(-111)-oriented monoclinic HfO2 with a hydroxylated surface holding 2.3 terminal OH, 2.3 bridged OH and 2.3 H2O per square nanometre, surface Hf atom (bonded to 6 O, and to O of the adsorbate; 2.0 Å below the adsorbate-free surface's top heavy atom) beside intact adsorbed MeOH, 0.76 nm⁻² coverage / HSE06 ΔSCF on r2SCAN+rVV10 geometries (remark: its lab check passed, but had no case like this; its calibration, in a metal, may not carry over; less sure for a transition metal in a compound) / core-level Hf 4f7/2 binding energy (from the vacuum level of the adsorbate-free surface, calibrated to one measured line) 21.13 eV